Computed values

Compound	Space group	System	Theory	Remark	Result
MoPt2Au	P4/mmm, no. 123	same cell size and shape as MoPt2Cu	AM05	-	electronic density of states near the Fermi level (within about 0.2 eV) 0.515 states/eV per atom; mean Fermi velocity ⟨vF⟩ 5.358 10⁵ m/s
Au4Si	I-42m, no. 121	-4.5% uniaxial strain parallel to [110]	r²SCAN+D3(BJ)	-	electronic density of states near the Fermi level (within about 0.2 eV) 0.113 states/eV per atom; longitudinal stress in uniaxial tension (+) or compression (−) -3.049 GPa
AlGa3TiO8	Cm, no. 8	at 10 GPa	r2SCAN meta-GGA	-	cell volume per atom 10 Å³ per atom
Yb3LuCo8	P-4m2, no. 115	-	HSE06 hybrid DFT	doubtful: it includes the strain energy of another functional's geometry	E_f 0.1 eV per atom
CaNaSCl	R3m, no. 160	-	r²SCAN+rVV10	-	cell volume per atom 24 Å³ per atom
Zn5Se2S2Te	Imm2, no. 44	-	PET-OMAD-S+D3(BJ) (machine-learned potential)	-	polycrystalline transverse sound velocity 2.328 km/s; ΘD (elastic) 279.8 K
BaCa2SeO6	R-3, no. 148	+2% (0001) biaxial strain	DFT (PBEsol)	-	cell volume per atom 15 Å³ per atom
ZnMoN2	P6_3/mmc, no. 194	-	DFT (PBEsol)	-	E_f -0.4 eV per atom